* hydroxylated monoclinic HfO2(001), with 7.6 bridging OH per nm², then modified (OH replaced by Br: 3.8 per nm²), recoil ejection of HfBr from the surface, outward normal recoil on the HfBr moiety as a whole, bridging ligands shared with neighbours included, surface coordination 5 Hf-O/1 Br-Hf, Hf 2.60 Å down from the highest atom, 1.06 nm² surface cell, 0 K: r²SCAN molecular dynamics (remark: not checked against measurements; may be off, as the trajectory didn't conserve energy well; it passes close to another atom; the threshold for a recoil of one of its atoms alone could be quite different) threshold recoil energy (at which the Hf leaves as HfBrO(OH)) 11.6 eV
* H-covered Si(110) (one H on each first-layer Si) after incorporating 2.4 HF units per nm² of surface, recoil ejection of H from the surface, H recoil perpendicular to and away from the surface, site 0.70 Å below the outermost atom, 1 H–Si surface bond, cell area 1.25 nm², 0 K: r²SCAN molecular dynamics (remark: this method missed its lab check on differences between elements' cohesive energies) threshold recoil energy 3.79 eV, ratio of the threshold recoil energy to the frozen-atom removal energy 1.04
* initially adsorbate-free Mo(110) slab with S added at an areal density of 1.2 nm⁻², recoil ejection of MoS from the surface, kick along the outward normal to the group MoS as a whole with ligands that it shared with its neighbours, which has 10 Mo-Mo and 3 S-Mo bonds to the surface and whose Mo lies 1.66 Å below the highest atom, 0.84 nm² cell at 0 K: r²SCAN molecular dynamics (remark: this method missed its lab check on differences between elements' cohesive energies; the threshold for a recoil of one of its atoms alone could be quite different) threshold recoil energy (at which the Mo leaves as Mo) 10.6 eV
* bare TiN(111), ending in Ti, recoil ejection of N from the surface, kick along the outward normal to the N atom, which has 6 N-Ti bonds to the surface and lies 1.14 Å below the highest atom, 0.93 nm² cell at 0 K: r²SCAN molecular dynamics (remark: not checked against measurements; r2SCAN probably overstates the slab's magnetism; it probably has to squeeze past another atom) threshold recoil energy 9.47 eV, ratio of the threshold recoil energy to the frozen-atom removal energy 1.09